DFT results

1. ordered Ga₀.₅Al₀.₅P₀.₇₅As₀.₂₅ [No. 8], uniaxial ε_[001] = +1.5%, ε⊥ = 0: DFT-PBE average nearest-neighbor distance ⟨dNN⟩ 2.406 angstrom, smallest first-neighbour distance of gallium 2.408 angstrom, longest Ga bond length in the first coordination shell 2.475 angstrom
2. MnFePtNi₉ [No. 99], +1.5% shear, axes [001] and [110]: DFT-PBEsol average nearest-neighbor distance ⟨dNN⟩ 2.460 angstrom, smallest first-neighbour distance of manganese 2.468 angstrom, longest Mn bond length in the first coordination shell 2.508 angstrom
3. ordered Cd₀.₅Mg₀.₅S [No. 160], +1.5% (0001) biaxial strain, out-of-plane dimension fixed: DFT-PBE average nearest-neighbor distance ⟨dNN⟩ 2.514 angstrom, smallest first-neighbour distance of cadmium 2.575 angstrom, longest Cd bond length in the first coordination shell 2.586 angstrom
4. silver metagermanate [No. 36], in the Na₂GeO₃ lattice: DFT-PBEsol average nearest-neighbor distance ⟨dNN⟩ 1.894 angstrom, average distance from the Ag site to its 5 nearest neighbors 2.449 angstrom
5. CaZnCl₄, two-dimensional structure: DFT-PBE average nearest-neighbor distance ⟨dNN⟩ 2.545 angstrom, thickness between the outermost atoms 2.816 angstrom, a 3.860 angstrom, lattice parameter b 6.668 angstrom, average distance from the Zn site to its 6 nearest neighbors 2.535 angstrom
6. manganese sulfide [No. 194], +3.38% shear, axes [11̄00] and [0001]: DFT-PBE average nearest-neighbor distance ⟨dNN⟩ 2.497 angstrom, smallest first-neighbour distance of manganese 2.493 angstrom, longest Mn bond length in the first coordination shell 2.574 angstrom
7. CsSr2AsCl2 [P-6m2], +1.5% shear strain between [0001] and [1-100]: DFT-PBEsol average nearest-neighbor distance ⟨dNN⟩ 3.157 angstrom, smallest first-neighbour distance of cesium 3.366 angstrom, longest Cs bond length in the first coordination shell 3.419 angstrom
8. AgCuAs₂S₂ [No. 26], uniaxial ε_[100] = +1.6%, ε⊥ = 0: DFT-PBEsol average nearest-neighbor distance ⟨dNN⟩ 2.308 angstrom, smallest first-neighbour distance of copper 2.277 angstrom, longest Cu bond length in the first coordination shell 2.426 angstrom
9. CrTaN2 [Cm], on the lattice of CrMoN2: DFT-PBEsol average nearest-neighbor distance ⟨dNN⟩ 1.983 angstrom, average distance from the Ta site to its 5 nearest neighbors 2.093 angstrom
10. C₅Si [No. 156], +1.5% (0001) biaxial strain, out-of-plane dimension fixed: DFT-PBEsol average nearest-neighbor distance ⟨dNN⟩ 1.593 angstrom, smallest first-neighbour distance of carbon 1.530 angstrom, longest C bond length in the first coordination shell 1.673 angstrom
11. SnWS₅ [No. 5], +4.5% shear, axes [010] and [100]: DFT-PBEsol (remark: doubtful: the cells may differ in a second way, such as a distortion that only some of them made, so their differences needn't come from the stated change) average nearest-neighbor distance ⟨dNN⟩ 2.289 angstrom, smallest first-neighbour distance of tin 2.399 angstrom, longest Sn bond length in the first coordination shell 2.460 angstrom
12. ordered Ge₀.₅Sn₀.₅Se₂, two-dimensional structure, in the ZrSnSe₄ lattice: DFT-PBE average nearest-neighbor distance ⟨dNN⟩ 2.656 angstrom, thickness between the outermost atoms 3.083 angstrom, average distance from the Ge site to its 6 nearest neighbors 2.640 angstrom